Computed values

At the r2SCAN+rVV10 level, Bi2Ni2YMg (space group #164) shows an electronic DOS in a window of about ±0.2 eV centered on the Fermi energy of 0.433 states/eV per atom.
According to r2SCAN, NiPdAg3 (space group #10) has an electronic DOS in a window of about ±0.2 eV centered on the Fermi energy of 0.501 states/eV per atom and a largest single-site spin moment (m_max) of 0.819 μB.
At the TPSS level, PdB (space group I4/mmm) shows an electronic DOS in a window of about ±0.2 eV centered on the Fermi energy of 0.257 states/eV per atom and an average vF of 4.852 10⁵ m/s.
At the r2SCAN+rVV10 level, WGe2 (space group #139) shows an electronic DOS in a window of about ±0.2 eV centered on the Fermi energy of 0.195 states/eV per atom and an average vF of 4.663 10⁵ m/s.
At the HSE06 level, FeGa2Si (space group P63/mmc) shows an electronic DOS in a window of about ±0.2 eV centered on the Fermi energy of 0.286 states/eV per atom.
At the HISS level, LaIr (space group P63/mmc) shows an electronic DOS in a window of about ±0.2 eV centered on the Fermi energy of 0.304 states/eV per atom and an average vF of 5.205 10⁵ m/s.
According to LDA, Al2InNAs2 (space group #71) has an electronic DOS in a window of about ±0.2 eV centered on the Fermi energy of 0.265 states/eV per atom.
According to HSE06, Mo3V2Nb (space group #12) has an electronic DOS in a window of about ±0.2 eV centered on the Fermi energy of 0.667 states/eV per atom.
At the HLE17 level, Cd3SeTe2 (space group P-3m1) shows an electronic DOS in a window of about ±0.2 eV centered on the Fermi energy of 0.229 states/eV per atom.
According to PBEsol, ordered Hf0.5Zr0.5B2 (space group #191) (keeping the HfTaB4 lattice) has an electronic DOS in a window of about ±0.2 eV centered on the Fermi energy of 0.094 states/eV per atom.
According to HSE06, NiTe2 (space group #58) has an electronic DOS in a window of about ±0.2 eV centered on the Fermi energy of 0.412 states/eV per atom.
According to r2SCAN, Pb2CsRbAs2 (space group #12) has an electronic DOS in a window of about ±0.2 eV centered on the Fermi energy of 0.042 states/eV per atom.
According to LDA, CaLaPd2As2 (space group P-3m1) (+3.6% uniaxial strain along [11-20], other dimensions held) has an electronic DOS in a window of about ±0.2 eV centered on the Fermi energy of 0.403 states/eV per atom.
According to r2SCAN, CoMnP4 (space group #10) has an electronic DOS in a window of about ±0.2 eV centered on the Fermi energy of 0.146 states/eV per atom, a spin polarization near the Fermi level of -36.09 % and a largest single-site spin moment (m_max) of 0.706 μB.
At the r2SCAN+D3(BJ) level, AlTa2 (space group #63) shows an electronic DOS in a window of about ±0.2 eV centered on the Fermi energy of 0.593 states/eV per atom.
According to HSE06, Ag7Ir (space group #225) has an electronic DOS in a window of about ±0.2 eV centered on the Fermi energy of 0.301 states/eV per atom, a modulus of rigidity (Hill average) of 34.99 GPa, a polycrystalline Young's modulus (Hill) of 95.17 GPa, a C11 of 137.9 GPa, a C12 of 100.8 GPa and a C44 of 53.48 GPa.
At the vdW-DF-C09 level, TiHfNbC3 (space group Imm2) shows an electronic DOS in a window of about ±0.2 eV centered on the Fermi energy of 0.280 states/eV per atom.
At the SCAN level, PtFeSi2 (space group #123) shows an electronic DOS in a window of about ±0.2 eV centered on the Fermi energy of 0.273 states/eV per atom, an average vF of 7.648 10⁵ m/s, a spin polarization near the Fermi level of 15.16 % and a largest single-site spin moment (m_max) of 1.663 μB.
According to LDA, Sn2Pd (space group #225) has an electronic DOS in a window of about ±0.2 eV centered on the Fermi energy of 0.370 states/eV per atom, an average vF of 9.754 10⁵ m/s, a modulus of rigidity (Hill average) of 23.91 GPa, a polycrystalline Young's modulus (Hill) of 66.52 GPa, a C11 of 138.3 GPa and a C12 of 83.73 GPa.
At the PBEsol level, CdMn2Ge (space group #107) shows an electronic DOS in a window of about ±0.2 eV centered on the Fermi energy of 0.570 states/eV per atom, an average vF of 2.371 10⁵ m/s, a modulus of rigidity (Hill average) of 59.26 GPa, a polycrystalline Young's modulus (Hill) of 155.8 GPa, a C11 of 286.8 GPa and a C12 of 38.74 GPa.
At the WC level, Fe2YS3 (space group #164) (remark: not the ground state) shows an electronic DOS in a window of about ±0.2 eV centered on the Fermi energy of 1.197 states/eV per atom, a spin polarization near the Fermi level of -84.99 % and a largest single-site spin moment (m_max) of 3.160 μB.
At the r2SCAN+SOC level, NbHf2VC4 (space group #65) (keeping the VTa2NbC4 lattice) shows an electronic DOS in a window of about ±0.2 eV centered on the Fermi energy of 0.363 states/eV per atom.
At the optB88-vdW level, InP (space group P63/mmc) (at 2 GPa) shows an electronic DOS in a window of about ±0.2 eV centered on the Fermi energy of 0.391 states/eV per atom and an average vF of 6.256 10⁵ m/s.
At the rev-vdW-DF2 level, Hf4C3N (space group #221) shows an electronic DOS in a window of about ±0.2 eV centered on the Fermi energy of 0.176 states/eV per atom.